Task: estimate the HSE06 on r2SCAN geometries result for an O atom (bonded to 1 In and 2 Ga at 1.80 to 2.25 Å) in amorphous InGaZnO₄ generated with a cooling rate of 3 K/ps (no defects, quench #2) (remark: such values missed their lab check; a learned potential made the glass; the sign means little, as η is near 1).
Answer: ¹⁷O C_Q 5.60 MHz